We ran transition-state theory on rev-vdW-DF2//r2SCAN+rVV10 on the reaction N-H* + MoO2Cl2 → N-MoO2Cl* + HCl at a full inhibitor layer of benzoic acid (bound by PhCOOH + NH2* → C7H5O2* + NH3; 4.3 per nm²), less one molecule per cell, on a-Si₃N₄ with an areal density of 4.3 per nm² for NH₂ and 4.3 per nm² for NH (A = 1.16 nm², P = 10 Pa) (remark: not checked against measurements; an unconfirmed saddle; its edge-sharing tetrahedra may be unusually reactive; one patch of a glass that a learned potential made; the slab has a lower form; with estimated vibrations) and found that its Arrhenius activation energy of the reaction from the adsorbed state (400 °C) is 1.05 eV, its log10 of the rate constant of the reaction from the adsorbed state in s⁻¹ (400 °C) is 4.1, its log10 of the reverse rate constant in s⁻¹ (400 °C) is 11.0 and its log10 of the reaction probability per collision (400 °C) is -9.5. When the reaction [C7H17NO2Si]H* + MoCl5 → [C7H17NO2Si]MoCl4* + HCl at a full inhibitor layer of (3-aminopropyl)triethoxysilane (bound by APTES + H* → SiC7H18NO2* + C2H6O; 1.4 per nm²) on a-SiO₂ with a surface OH coverage of 4.1 per nm² (A = 1.45 nm², P = 10 Pa) is calculated with transition-state theory on HSE06-D3(BJ)//r2SCAN+rVV10 (remark: not checked against measurements; an unconfirmed saddle; one patch of a glass that a learned potential made; the slab has a lower form; with estimated vibrations), the Arrhenius activation energy of the reaction from the adsorbed state (400 °C) is 0.43 eV, the log10 of the rate constant of the reaction from the adsorbed state in s⁻¹ (400 °C) is 9.6, the log10 of the reverse rate constant in s⁻¹ (400 °C) is 8.0 and the log10 of the reaction probability per collision (400 °C) is -2.0.